## a-InGaZnO4 cooled at a rate of 270 × 10¹² K/s, O atom (bonded to 3 In and 1 Ga; 3.00 Å from the defect) at an O vacancy holding one H (charge +1; as H on metal; the missing O was bonded to 1 In, 1 Ga and 1 Zn; nearest metals Ga at 1.8 Å, Zn at 1.9 Å, In at 2.2 Å, Zn at 3.2 Å and Ga at 3.2 Å)
HSE06 on r2SCAN geometries results
remark: such values missed their lab check; a learned potential made the glass
¹⁷O quadrupolar coupling constant C_Q: -2.63 MHz